Formula, Space group, System, Theory, Remark, Result, experiment
L10 PtNi(101) slab, "P4/mmm, No. 123", sites: 2, "RPA, on RPBE's structures", -, adsorption energy of CO in the random phase approximation -1.12 eV, -
TaIrO4, "I4_1md, No. 109", -, r²SCAN, -, formation energy per atom -2.06 eV/atom, -
ScZr2Bi, I-4, -, r²SCAN+rVV10, -, B_0 86 GPa, -
SnGa4Sb2Te, "I-4, No. 82", -, r²SCAN, -, atomic volume 29.4 A^3/atom, -
LuGa3Nb12O36, Cm, -, r²SCANh, -, formation energy per atom -2.77 eV/atom, -
Sc3GeSe2, "C2/m, No. 12", -, r²SCAN+rVV10, -, B_0 86 GPa, -
Sc3SbTe2(001) slab, "Immm, No. 71", -, r²SCAN, "on (001), with the saddle 0.22 eV below the gas", kinetic barrier to dissociative adsorption of H2 gas with the r2SCAN meta-GGA 0 eV, -
AlTi2C MAX phase, "P6_3/mmc, No. 194", -, r²SCAN, -, formation energy per atom -0.79 eV/atom, -
InRhPr(21-31) slab, "P-62m, No. 189", -, r²SCAN, -, surface formation energy 1.16 J/m², -
V4Ba3O13, "C2/c, No. 15", -, DD-r²SCANH with spin-orbit coupling, -, energy by which the lowest direct gap exceeds the band gap with the DD-r2SCANH functional 0.04 eV, -
VMn2SbO6, "P2_1/c, No. 14", -, r²SCAN+U, -, B_0 187 GPa, -
MnZnTe2(11-20) slab, "R3m, No. 160", -, r²SCAN+rVV10, -, surface formation energy 0.47 J/m², -
IrMgF6, "R-3, No. 148", -, r²SCAN, -, G-modulus 29 GPa; Young modulus 66 GPa, -
GdPdAl, P-62m, -, r²SCAN, -, density 7.97 g/cm^3; energy relative to competing phases 11 meV atom⁻¹; cohesive energy 4.76 eV/atom; density of states at the Fermi level 0.55 per eV per atom, -
CoTi2Zr, "Cmcm, No. 63", -, RPBE, −3.33 eV and −2.96 eV on other faces, energy of oxygen adsorption with the revised Perdew–Burke–Ernzerhof (RPBE) functional -2.88 eV, -
ordered Ca4Cd0.5Zn0.5Fe3Si8O24, "C2, No. 5", -, r²SCAN+U, -, formation energy per atom -2.93 eV/atom, -
GaZnAgTe3, "C222_1, No. 20", -, r²SCAN+rVV10, -, B_0 50 GPa, -
TiHfP, "Pnma, No. 62", -, r²SCAN, the magnetic order is undecided, largest atom-resolved magnetic moment 0.13 Bohr magnetons; J_s 0.05 T; unsigned degree of spin polarisation at E_F 36 %; energy of the lowest non-ferromagnetic order relative to the ferromagnetic state 0.0 meV per magnetic atom, -
Na2PdS2, Cmc21, "neutral Pd vacancy, Pd-rich", r²SCAN+rVV10, -, defect formation enthalpy ΔH_f 2.52 eV, -
InSb, -, -, HSE, -, calculated E_g (direct) 0.26 eV, "band gap 0.17 eV (ZnS type, 298 K)"
BaGeO3, "P2_12_12_1, No. 19", -, r²SCAN+rVV10, -, density 5.12 g/cm^3; energy relative to competing phases 5 meV atom⁻¹; cohesive energy 5.50 eV/atom, BaGeO3 (hexagonal): density 4.73 g/cm³
In2Ti2O7, Fd-3m, -, HSE, -, calculated band gap E_g 2.03 eV, -
LaB2C(01-12) slab, "R-3m, No. 166", -, r²SCAN, -, surface formation energy 1.19 J/m², -
AgIrS2, P21/m, -, r²SCAN, -, atomic volume 19.6 A^3/atom, -